{"formula": "ordered Sn₀.₇₅Si₀.₂₅O₂", "sg": "R3̄, No. 148", "case": "+3% (101̄0) biaxial strain, out-of-plane dimension fixed", "xc": "PET-OMat-S (machine-learned potential)", "total energy per atom referenced to zero strain [meV per atom]": 26.56, "direction-averaged in-plane stress σip (positive for tension) [GPa]": 12.44}
{"formula": "K₃Ta₂NbO₉", "sg": "P4/mmm, No. 123", "case": "(110) plane strained biaxially by +2%", "xc": "AM05", "calculated band-gap energy [eV]": 1.51}